Computed values

formula, symmetry, case, theory, remark, surface formation energy [J/m²], experiment
hexagonal KLuO₂, "P6₃/mmc, #194", "(112̄0)-oriented surface, 8.4 Å slab", DFT-PBEsol, -, 1.15, -
hexagonal platinum, "P6₃/mmc, #194", "(0001)-oriented surface, 11.5 Å slab", DFT-PBEsol, -, 1.67, Pt (Fm-3m): mean surface energy = 2.28 J/m² (at the melting point)
tetragonal ordered PbS₀.₅Se₀.₅, "P4/nmm, #129", "(101)-oriented surface, 12.3 Å slab", DFT-PBEsol, -, 0.43, -
monoclinic Au₆Ag₅Sn, "C2/m, #12", "(010)-oriented surface, 4.4 Å slab", vdW-DF-C09, doubtful: it includes the strain energy of another functional's geometry, 1.58, -
hexagonal La₃Rh₂In₃, "P6̄2m, #189", "(101̄0)-oriented surface, 19.8 Å slab", PET-OMat-S (machine-learned potential), -, 0.85, -
tetragonal GdCuGa₃, "I4mm, #107", "(100)-oriented surface, 6.1 Å slab", DFT-r2SCAN, doubtful: it includes the strain energy of another functional's geometry, 1.22, -
monoclinic Pt₄AuSn, "P2₁/m, #11", "(001)-oriented surface, 13.8 Å slab", SevenNet-l3i5 (machine-learned potential), -, 0.80, -
orthorhombic TlO₄Cl, "Pnma, #62", "(001)-oriented surface, 3.7 Å slab", DFT-r2SCAN, -, 0.13, -
cubic WMnFeAl, "F4̄3m, #216", "(110)-oriented surface, 10.3 Å slab", SOGGA, doubtful: it includes the strain energy of another functional's geometry, 3.25, -
SrAgCu2Sb2, P-3m1, "(10-10) surface, 3.8 Å film", DFT-PBEsol, -, 0.90, -
tetragonal Sc₂Ge, "P4/nmm, #129", "(001)-oriented surface, 22.3 Å slab", PET-MAD-S 1.6 (machine-learned potential), -, 1.06, -
BaCrO4, I41/amd, "(100) surface, 3.9 Å film", DFT-r2SCAN, -, 0.27, -
cubic TiIrCuAl, "F4̄3m, #216", "(110)-oriented surface, 10.7 Å slab", PET-OMAD-S (machine-learned potential), -, 1.82, -
orthorhombic CoNiGe₂, "Pmn2₁, #31", "(010)-oriented surface, 5.3 Å slab", AM05, doubtful: it includes the strain energy of another functional's geometry, 2.41, -
tetragonal CaAg₄P₂, "P4₂/mnm, #136", "(001)-oriented surface, 6.1 Å slab", optB88-vdW, doubtful: it includes the strain energy of another functional's geometry, 1.02, -
monoclinic AgTl₃Te₂, "P2₁/c, #14", "(100)-oriented surface, 9.9 Å slab", TM, doubtful: it includes the strain energy of another functional's geometry, 0.32, -
tetragonal Sc₂CoSi₂, "P4/mbm, #127", "(100)-oriented surface, 6.1 Å slab", DFT-r2SCAN, -, 1.81, -
hexagonal Ti₂PtNiAl₂, "P6̄m2, #187", "(112̄0)-oriented surface, 4.3 Å slab", DFT-r2SCAN, -, 1.96, -
orthorhombic AuCu₂Zn, "Pmm2, #25", "(110)-oriented surface, 10.8 Å slab", DFT-PBEsol, -, 1.25, -
cubic Sc₂IrAg, "Fm3̄m, #225", "(110)-oriented surface, 9.3 Å slab", HSE12s+SOC, doubtful: it includes the strain energy of another functional's geometry, 1.40, -
monoclinic Rh₅NiIn₆, "P2/m, #10", "(001)-oriented surface, 20.5 Å slab", DFT-PBEsol, -, 1.23, -
InGa2AlO6, C2/c, "(110) surface, 13.0 Å film", SevenNet-0 (machine-learned potential), -, 0.80, -
Ru3Rh, Imm2, "(100) surface, 6.7 Å film", MACE-MPA-0 (machine-learned potential), -, 2.99, -
cubic YRhSb, "F4̄3m, #216", "(110)-oriented surface, 6.9 Å slab", N12, -, 1.12, -